DFT results

Formula	Space group	System	Method	Remark	Result
tetragonal ZnGeP$_{2}$(101)/tetragonal CuAlSe$_{2}$(101) junction, coincidence cell 2	-	-	r2SCAN+rVV10 with HSE06 band edges	this method missed its lab check	valence offset (film less substrate) 0.40 eV; conduction offset (film less substrate) -0.04 eV
SrCaNF	R3m	Ca vacancy	HSE	further charges may be stable	transition level above valence band (+1/-1) 1.17 eV; transition level below conduction band (+1/-1) 1.68 eV
orthorhombic LaScO3	Pnma	holes	HSE06+SOC	-	highest power factor over relaxation time (600 K) 28 ×10¹⁰ W/(m K² s); highest power factor over relaxation time (900 K) 30 ×10¹⁰ W/(m K² s)
HfS$_{3}$/SnS$_{2}$ van der Waals heterostructure	-	-	r2SCAN+rVV10	-	interface dipole -0.072 eV
AcRuIrGe$_{2}$	I-4m2, No. 119	-	r²SCAN	-	field gradient Vzz (Ir) 6.52 ×10²¹ V/m²; field gradient's asymmetry (Ir) 0.00; quadrupole coupling size (Ir) 129 MHz; highest NQR line (Ir) 64.3 MHz
Al$_{5}$P$_{3}$S$_{3}$	Pmm2, No. 25	-	r²SCAN	signs depend on the cell's orientation	electrons' part of the Pockels coefficient (r13) -1.21 pm/V
BaW$_{2}$TeO$_{9}$	P2$_{1}$, No. 4	oxygen interstitial, in the growth that favours it most	r2SCAN with HSE06 band edges	further charges may be stable	formation energy with Fermi level in mid gap 2.24 eV
YSe2	P21/c	electrons	r2SCAN+SOC	The undoped crystal's own electrons and holes change the coefficient by 10 μV/K or more up to 10¹⁸ per cm³ at 300 K, up to 10¹⁹ at 600 K and up to 10²⁰ at 900 K, and the second set's often at heavier doping and lower temperature too. Those values, of which some even have their sign reversed, hang on the gap, and on giving electrons and holes the same relaxation time. r2SCAN usually makes a gap too narrow. HSE06 gives these bands a gap of 0.54 eV	highest power factor over relaxation time (with a coefficient of at least 100 microvolt per K, 600 K) 7.8 ×10¹⁰ W/(m K² s)
Rb2IrAgH6	P-3m1	-	r²SCAN	-	field gradient Vzz (Ir) 9.04 ×10²¹ V/m²; field gradient's asymmetry (Ir) 0.00
PtS$_{2}$O$_{6}$F$_{2}$	P-3, No. 147	-	r2SCAN+rVV10	-	rms displacement along one axis at 0 K (Pt) 0.036 Å; rms displacement along one axis at 0 K (S) 0.047 Å; rms displacement along one axis at 0 K (O) 0.069 Å; rms displacement along one axis at 0 K (F) 0.073 Å
ZrTiNb	Pm	-	r²SCAN	-	net moment 0.0 μB per atom
NASICON-type TlTi$_{2}$(PO$_{4}$)$_{3}$	-	at 300 K	r²SCAN	-	four phonon percent of heat carrying phonons scattering 7; tunnelling percent of conductivity 34
Sr$_{3}$CaHf$_{4}$O$_{12}$	Pm, No. 6	hafnium monovacancy, site 2c at 0.49 0.25 0.97	r2SCAN with HSE06 band edges	-	unpaired electrons (charge +2) 0.00; unpaired electrons (charge +1) 1
a-As$_{13}$Te$_{15}$Se$_{72}$ (at.%)	-	-	r2SCAN+rVV10	-	formation energy 0.044 eV/atom
Sc$_{2}$Co$_{2}$In	Immm, No. 71	-	r2SCAN+SOC	-	orbital moments (spins along a, Sc) -0.008 μB
La$_{3}$AuO$_{6}$	P2/m, No. 10	at 300 K	r²SCAN	-	frequency below which heat is carried (50%) 71 cm-1; frequency below which heat is carried (90%) 385 cm-1